compound  case  theory  remark  result
wurtzite GaN  vacancy–oxygen defect pair (Vac<sub>N</sub>–O<sub>N</sub>), in its lowest form at each charge  DFT-HSE06  not checked against measurements  defect relaxation volume in charge state +1 at E<sub>F</sub> = E<sub>VBM</sub> -0.7 Å³; relaxation volume at charge +1, Fermi level at the bottom of the conduction band 5.4 Å³; slope of defect formation energy vs. (001) biaxial tensile strain, charge state +1, Fermi level at VBM 10 meV/%; strain derivative of the defect formation energy for uniaxial stress along [100] (tensile strain positive), charge state +1, E<sub>F</sub> at the VBM, minimum over defect orientations -14 meV/%; formation energy change per unit tensile strain under [100] uniaxial stress, highest value over orientations, q = +1, E<sub>F</sub> at the valence band maximum 38 meV/%
hydroxyl-covered hexagonal La<sub>2</sub>O<sub>3</sub>(0001) (OH coverage 10.0 nm⁻²)  reaction O-H* + HfCl4 → O-HfCl3* + HCl, 1.20 nm² cell  HSE06-D3(BJ)//r2SCAN+rVV10  not checked against measurements; other bonds change too; the slab has a lower form; the surface has many forms, and lower ones may exist  reaction energy before product desorption, relative to the separated reactants -2.96 eV; net reaction energy with reactants and products at infinite separation -2.43 eV; energy required to desorb the gaseous product 0.53 eV
amorphous WO<sub>3</sub> with 4.1 OH/nm² (model of the native oxide on W)  reaction OH* + Hacac → acac* + H2O (Hacac = acetylacetone (enol)), 1.46 nm² cell  r2SCAN+rVV10  one patch of a glass that a learned potential made  q<sub>Bader</sub> of the reacting H atom at the transition state 0.67 e
a free-standing (001) film of 6 cation layers cut from polar orthorhombic (Pca21) ZrO2  polar axis c, with 1 × (F⁻ added on the positive face and O replaced by F on the negative face) per 27 Å² cell  r2SCAN on r2SCAN+rVV10 geometries  not checked against measurements; rough, as the bare film leaves this phase  total-energy change from the pristine slab per charge pair introduced at the surfaces, with HF as reactant and H<sub>2</sub>O as product (negative = exothermic) -1.995 eV
p(2×1)-O/Mo(110) (0.5 ML, threefold hollow)  C atom (in C2H6N; bonded to 3 H and N; one of 2 alike) of reacted Hf(NMe2)4 (split into C6H18HfN3 (on Mo and O) and C2H6N (on Mo)), coverage 0.89 per nm²  r2SCAN+rVV10  other products may be lower  shortest C–H bond length 1.09 Å; C-H bond length (max) 1.10 Å; r(C-N) 1.47 Å; vertical distance above the highest heavy atom of the adsorbate-free surface 1.7 Å
reaction dmap* + O* → CH3N(CH2)CH2CH(CH3)O* + OH* on Ni(111)  dmap: 1-dimethylamino-2-propoxide  harmonic transition-state theory on rev-vdW-DF2  this method missed its lab check on barriers  log10(k<sub>f</sub>/s⁻¹) at 200 °C, per site at unit coverages -0.9; log10(k<sub>f</sub>/s⁻¹) at 300 °C, per site at unit coverages 1.6; log10(k<sub>f</sub>/s⁻¹) at 400 °C, per site at unit coverages 3.3; log10 of the reverse reaction rate per site in s⁻¹ at unit coverages and 300 °C 3.2
InGaZnO<sub>4</sub> in the amorphous state  O atom (bonded to 3 In and 1 Zn; 3.43 Å from the defect) at an O vacancy holding two H (charge +2; as one H on metal and a hydroxyl; the missing O was bonded to 1 In and 2 Ga; nearest metals Ga at 1.9 Å, Ga at 2.1 Å, In at 2.3 Å, Zn at 2.9 Å and Zn at 3.1 Å)  HSE06 on r2SCAN geometries  such values missed their lab check; a learned potential made the glass; includes a lasting rearrangement of the glass  electric quadrupole coupling constant C_Q of the O-17 nucleus -2.78 MHz
amorphous In-Ga-Zn oxide (In:Ga:Zn = 1:2:1)  In atom (with a share of the trapped electrons; neighbours O at 2.15, 2.17 and 2.18 Å; H at 2.43 Å; nearest metal Ga at 2.68 Å; 1.63 Å from the defect) at an O vacancy holding one H (charge -1; as H on metal; the missing O was bonded to 1 In and 2 Ga; nearest metals In at 1.6 Å, Ga at 1.7 Å, Ga at 2.0 Å, Zn at 3.4 Å and In at 3.8 Å)  HSE06 on r2SCAN geometries  such values missed their lab check, which had only other elements; a learned potential made the glass; metals trap two of the electrons, and in HSE06 such forms are almost never as stable as charge +1  ¹¹⁵In quadrupolar coupling constant C_Q -406 MHz; quadrupolar asymmetry parameter η<sub>Q</sub> 0.47
OH-terminated amorphous HfO<sub>2</sub> (6.7 OH nm⁻²)  reaction PCl3 → PCl2* + Cl*, 1.19 nm² cell, gas at 10 Pa  transition-state theory on r2SCAN+rVV10  this method missed its lab check on sticking probabilities; an unconfirmed saddle; one patch of a glass that a learned potential made; other bonds change too; with estimated vibrations  Arrhenius activation energy E<sub>a</sub> with the adsorbed state as initial state, T = 250 °C 0.28 eV; log10 A (s⁻¹), reaction from the adsorbed state, 250 °C 10.9; log10 of the forward rate constant from the adsorbed state (s⁻¹) at 250 °C 8.2; log10(k_−1/s⁻¹) for the reverse step at 250 °C -3.5; log10 of the site-normalized forward reaction rate in s⁻¹ at 250 °C, treating the reaction as irreversible 2.7
amorphous ternary oxide containing gallium and zinc in a mole ratio of 1 to 2  O atom (bonded to 2 Ga and 2 Zn; 3.31 Å from the defect) at an O vacancy (charge 0; the missing O was bonded to 1 Ga and 2 Zn; nearest metals Ga at 1.5 Å, Zn at 1.6 Å, Zn at 2.0 Å, Ga at 3.1 Å and Zn at 3.6 Å)  DFT-r2SCAN  not checked against measurements; a learned potential made the glass; with the core hole its sign may differ  initial-state O 1s binding energy relative to the average for oxygen in the defect-free film 0.58 eV; initial-state ΔBE(O 1s) vs. the same atom without the defect -0.24 eV
clean Si(001)-(2×1) surface  reaction NH3(g) → NH2* + H* (dissociative adsorption; NH2 goes to the Si atom and H to the Ge atom) at neighbouring atoms of two dimers in one row (bare Si and bare Ge), 2.36 nm² cell  RPBE//r2SCAN+rVV10  r2SCAN+rVV10 missed its lab check on barriers; a state with two lone dangling bonds may have a lower, spin-polarized form  E<sub>TS</sub> relative to separated reactants 0.05 eV; activation energy of the reverse reaction 0.94 eV
gaseous N2  name: nitrogen  ωB97M-V without VV10//ωB97X-D3(BJ)  -  permanent dipole moment 0.00 D; mean static electronic polarisability 1.78 Å³